{"formula": "AgRu", "sg": "P-6m2", "xc": "PET-OMat-S (machine-learned potential)", "average volume per atom [Å^3/atom]": 16}
{"formula": "ordered Al1.5Ga0.5O3", "sg": "R-3", "xc": "DFT (PBE)", "average volume per atom [Å^3/atom]": 10}